DFT (r2SCAN) gives Ga5ZnMg2 (Pbam) a mean net atomic charge of Mg from Bader analysis of 1.59 e, a mean net atomic charge of Zn from Bader analysis of -0.34 e and a mean net atomic charge of Ga from Bader analysis of -0.57 e.
DFT (r2SCAN) predicts that Sc3GeC (Cmcm) has an occupation n_2p per C atom of 3.5 and an occupied C 2p band center relative to the Fermi level of -2.47 eV.
DFT (r2SCAN) predicts that CuPdYLa (F-43m) has a R(450 nm) of 35 %, a R(550 nm) of 49 %, a R(633 nm) of 41 % and a R(650 nm) of 39 %.
DFT (r2SCAN) gives FeNi3Pt (P-1) a mean net atomic charge of Fe from Bader analysis of 0.56 e, a mean net atomic charge of Ni from Bader analysis of 0.06 e and a mean net atomic charge of Pt from Bader analysis of -0.74 e.